Q: What does RPBE//rev-vdW-DF2 give for the surface reaction CH₃OH_ads → CH₃O_ads + H_ads on Ir(111) with 9.7 × 10¹⁴ cm⁻² of preadsorbed O (cell cross-section 1.03 nm^2) (remark: the layer rearranges into a higher form than its reference, and a lower one may exist; the barrier may be too high, as the path starts above the reactants' lowest state; the search may have missed a lower arrangement of the layer; the reactant is unbound in this method, so this means little)?
A: The activation barrier from the adsorbed reactant is 1.45 eV.

Task: estimate the DD-PBE0 on HSE06 geometries result for the complex formed by a N atom occupying an O lattice site and a P atom occupying a Si lattice site (N(O)–P(Si)) in zircon-type ZrSiO₄ (charge -1, spin 1/2, about C1 symmetry, nucleus: O with 1 Si at 1.61 Å and 2 Zr at 2.19 to 2.20 Å, 2.2 Å from the atom with the most spin) (remark: this charge is never the stable one).
Answer: isotropic ¹⁷O hyperfine coupling a 6.25 MHz, axial ¹⁷O hyperfine coupling b (A∥ = a + 2b) -1.76 MHz and net spin on the atom (in its Voronoi cell) 0.040 electrons

Task: estimate the rev-vdW-DF2//r2SCAN+rVV10 result for the ligand transfer F* + SiHCl(CH3)2 → H* + SiFCl(CH3)2, which hands H to a top Al atom (originally bonded to 2 O and 2 F) on fluorinated α-Al₂O₃ (0001) surface with an F coverage of 10.2 nm⁻² (1.37 nm^2 surface supercell) (remark: not checked against measurements; the starting site has a lower form).
Answer: energy of the most strongly bound state found (relative to the separated reactants) -0.51 eV and reaction energy (from the most strongly bound state found to the separated products) 0.73 eV

Q: What does DFT-HSE06 give for the complex formed by a Te atom occupying a P lattice site and a missing Ga atom (Te(P)–v(Ga)) in gallium phosphide (GaP) (charge +1, spin 3/2, about C3v symmetry, nucleus: Ga with 3 P at 2.34 to 2.35 Å and 1 Te at 2.68 Å, 4.58 Å from the atom with the most spin, mean of 3 alike) (remark: the ground state is unsure; the isotropic part lacks core polarization)?
A: The principal ⁶⁹Ga hyperfine value (smallest in size) is 1.24 MHz, the principal ⁶⁹Ga hyperfine value (middle in size) is 1.33 MHz and the principal ⁶⁹Ga hyperfine value (largest in size) is 8.87 MHz.

Q: What does r2SCAN on r2SCAN+rVV10 geometries give for intact adsorbed HfCl4 on aminated m-HfO₂(001) with 3.8 bridging NH₂/nm² and 3.8 bridging OH/nm² (adsorbed at a surface density of 0.95 × 10¹⁴ per cm²) (remark: the surface is metastable, as it has a lower form)?
A: The shift of the vacuum level by the adsorbate (relative to the adsorbate-free surface) is 1.53 eV.

Task: estimate the r2SCAN on r2SCAN+rVV10 geometries result for intact adsorbed CO2 on clean β-Si₃N₄(0001) surface (adsorbed at a surface density of 0.67 × 10¹⁴ per cm²) (remark: the surface is metastable, as it has a lower form).
Answer: shift of the vacuum level by the adsorbate (relative to the adsorbate-free surface) 0.01 eV

Q: What does ωB97M-V//r2SCAN+rVV10 give for the reaction Ga(C2H5)3(g) → Ga(C2H5)2* + C2H5* (dissociative adsorption; Ga(C2H5)2 goes to the Sb atom and C2H5 to the Ga atom) at two bonded surface atoms (bare Ga and bare Sb) on clean GaSb(110) (1.58 nm² cell) (remark: r2SCAN+rVV10 missed its lab check on barriers)?
A: The activation barrier (from the adsorbed state) is 0.32 eV, the transition-state energy (relative to the separated reactants) is -0.89 eV, the reverse barrier is 0.69 eV and the overall barrier (largest rise from any state to a later one) is 0.32 eV.

Task: estimate the DFT-PBEsol result for the band of the C-H stretch of CH3 bonded to N (the higher in wavenumber of 2 such; one mode per cell) at the reacting site after the step SiMe3(NMe2) → SiMe3* + NMe2* on Mo(110), with half a layer of O in threefold hollows (2×1) (1.1 nm² cell) (remark: the product may have lower forms).
Answer: mean length of the stretching bonds 1.108 Å

Task: estimate the DFT-r2SCAN result for a Na atom occupying a Si lattice site (Na(Si)) in iridium monosilicide (IrSi) [Pnma, #62] (remark: not checked against measurements; may not be converged with the cell's size).
Answer: solution energy (against bulk Na and bulk Si) 3.60 eV

Task: estimate the RPBE//rev-vdW-DF2 result for the dissociation of adsorbed SiH₂Cl₂ to adsorbed SiH₂Cl and Cl on Sc/Si-terminated ScSi(010) (unit cell with c < a < b) (remark: not checked against measurements).
Answer: reaction energy (each species adsorbed separately) -0.76 eV

Task: estimate the HSE06 on r2SCAN geometries result for an In atom (bonded to 5 O; 3.96 Å from the defect) at an O vacancy holding one H (charge -1; as H on metal; the missing O was bonded to 1 In, 1 Ga and 1 Zn; nearest metals Zn at 1.9 Å, Ga at 1.9 Å, In at 2.2 Å, Ga at 3.2 Å and In at 3.7 Å) in amorphous indium gallium zinc oxide with an atomic ratio of In:Ga:Zn = 3:2:1 (remark: such values missed their lab check, which had only other elements; a learned potential made the glass; metals trap two of the electrons, and in HSE06 such forms are almost never as stable as charge +1).
Answer: quadrupole coupling C_Q of ¹¹⁵In -305 MHz

Q: What does binary-encounter-Bethe (BEB) theory on Hartree-Fock orbitals with an ωB97M-V threshold give for gaseous SiHMe (name: hydrido(methyl)silicon) (remark: this method missed its lab check)?
A: The peak total electron-impact ionization cross section is 7.35 Å².

Q: What does ωB97M-V//ωB97X-D3(BJ) give for the addition channel of the gas-phase CrO₂Cl₂ + HI reaction leading to CrO(OH)Cl₂I (remark: not checked against measurements; hybrids probably favor this open-shell state too much)?
A: The reaction enthalpy at 298 K is -47.7 kJ/mol, the Gibbs energy of reaction at 100 °C and 1 bar is -2.2 kJ/mol, the Gibbs energy of reaction at 200 °C and 1 bar is 10.2 kJ/mol, the Gibbs energy of reaction at 300 °C and 1 bar is 22.6 kJ/mol and the Gibbs energy of reaction at 400 °C and 1 bar is 34.8 kJ/mol.

Task: estimate the DD-PBE0 on HSE06 geometries result for F on O's site next to Ti on Mg's site in MgO [Fm-3m] (charge 0, spin 3/2, about Cs symmetry, nucleus: O with 5 Mg at 2.05 to 2.11 Å and 1 Ti at 2.23 Å, 2.23 Å from the atom with the most spin).
Answer: isotropic ¹⁷O hyperfine coupling a -1.69 MHz, axial ¹⁷O hyperfine coupling b (A∥ = a + 2b) 0.66 MHz, quadrupole coupling eQVzz/h of ¹⁷O -0.25 MHz and net spin on the atom (in its Voronoi cell) 0.043 electrons

Q: What does DFT-HSE06 give for a Si monovacancy in the vicinity of the Si₀.₇₅Ge₀.₂₅(110)/SiO₂ interface with Si₀.₇₅Ge₀.₂₅ biaxially strained to the Si lattice parameter (distance 6.7 Å into Si₀.₇₅Ge₀.₂₅ from interface 1, 2 Ge + 2 Si coordinated site, EF at VBM of Si₀.₇₅Ge₀.₂₅, elemental Si reference) (remark: one site in one model; not checked against measurements)?
A: The formation energy (charge +1) is 3.79 eV, the formation energy (charge 0) is 3.49 eV, the formation energy (charge -1) is 4.04 eV, the formation energy (charge -2) is 4.86 eV and the formation energy (charge -3) is 6.14 eV.

Task: estimate the DFT-r2SCAN result for interstitial Co in amorphous TeO₂ (charge state q = +1, lowest-energy site per supercell, averaged over supercells) (remark: this method missed its lab check; a learned potential made the glass; charge or spin leaves the guest in some cells).
Answer: distance from Co to its nearest atom 1.87 Å

Q: What does PBE0-D3(BJ) on r2SCAN+rVV10 geometries give for the reaction Si-OH + HBr → Si-Br + H2O of one molecule with one Si-OH bond in a-SiO₂ (1 OH per 6 Si, Si₃₆O₇₅H₆ supercell) (for cleavage of one typical Si–O bond of length 1.61 Å, Si center bound to 4 O, departing O bound to 1 H and 1 Si, Si–O–H angle 125°) (remark: the glass is a bond-switching model)?
A: The computed gap of the cell at Γ (before the molecule comes) is 8.08 eV, the computed gap of the cell at Γ (with the molecule beside it, before it reacts) is 7.03 eV and the computed gap of the cell at Γ (in the product) is 7.65 eV.

Task: estimate the RPBE ΔSCF on r2SCAN+rVV10 geometries result for a C atom (bonded to H, 2 C and Ru; one of 4 alike) of intact adsorbed tricarbonyl(1,3-cyclohexadiene)ruthenium on clean (100)-oriented TiN surface (adsorbed at a surface density of 0.86 × 10¹⁴ per cm²) (remark: not checked against measurements; the hole is probably overscreened in this small cell; a charge-transfer final state, so the main line may lie higher).
Answer: core-level C 1s binding-energy shift (relative to C bonded to H, 2 C and Ru in gaseous Ru(chd)(CO)3, a mean over 4 such atoms, after adding the adsorbate-free surface's work function) -3.10 eV

Task: estimate the DFT-HSE06 result for the Pd interstitial (Pdᵢ) in HZO (HfZrO₄) [Cmmm, #65].
Answer: distance from the Pd atom to its nearest neighbour, O (charge +4) 1.95 Å, distance from the Pd atom to its nearest neighbour, O (charge +3) 1.94 Å, distance from the Pd atom to its nearest neighbour, O (charge +2) 1.96 Å, distance from the Pd atom to its nearest neighbour, O (charge +1) 2.05 Å, distance from the Pd atom to its nearest neighbour, O (charge 0) 2.20 Å and distance from the Pd atom to its nearest neighbour, O (charge -2) 2.22 Å

Q: What does HSE06 (relaxed in HSE06) give for single hydrogen atom at an oxygen vacancy site in amorphous Al-Sn-Zn oxide, cation ratio Al:Sn:Zn = 1:2:4 (EF at the CBM, chemical potentials referenced to ½O₂ and ½H₂) (remark: a learned potential made the glass; not checked against measurements; some of its traps are shallow in r2SCAN, and may ionise in a larger cell; at some sites another trap is over 1 eV lower)?
A: The standard deviation over sites of the formation energy (charge -1) is 0.62 eV.

Q: What does PBEsol on HSE06 geometries give for a Ta atom occupying an Al lattice site (Ta(Al)) in aluminum nitride (AlN) (charge 0, spin 1, about C3v symmetry, nucleus: Al with 4 N at 1.87 to 1.91 Å, 3.31 Å from the atom with the most spin, mean of 3 alike) (remark: the isotropic part lacks core polarization)?
A: The isotropic ²⁷Al hyperfine coupling a is 8.86 MHz and the axial ²⁷Al hyperfine coupling b (A∥ = a + 2b) is 0.60 MHz.

Task: estimate the PBEsol on HSE06 geometries result for the complex formed by a Ca atom occupying a Ga lattice site and an In atom occupying a Ga lattice site (Ca(Ga)–In(Ga)) in gallium nitride (GaN) (defect charge 0, electron spin 1/2, point symmetry ~C1).
Answer: net spin on all the Ca atoms 0.03 electrons, net spin on all the Ga atoms 0.00 electrons, net spin on all the In atoms 0.00 electrons and net spin on all the N atoms 0.97 electrons

Task: estimate the RPBE//r2SCAN+rVV10 result for the reaction W(CO)5* → W(CO)4* + CO* (further dissociation; following W(CO)6 → W(CO)5* + CO*; the grafted W is bonded to three Co of the surface) on uncovered Co(0001) surface (periodic surface cell, 0.84 nm²) (remark: not checked against measurements; the initial surface has a lower form).
Answer: reaction energy 0.17 eV and reaction energy (to the product, at the best site found) -0.10 eV

Q: What does HSE06 ΔSCF on r2SCAN geometries give for a B atom occupying a Be lattice site (B(Be)) in wurtzite beryllium oxide [P6₃mc, #186] (charge -3, atom: Be with 3 O at 1.62 to 1.70 Å, 1 B at 1.77 Å and 2 Be at 2.12 to 2.28 Å, 1.8 Å from the defect) (remark: such values missed their lab check, which had only other elements)?
A: The core-level Be 1s binding-energy shift (relative to the perfect crystal) is -3.10 eV.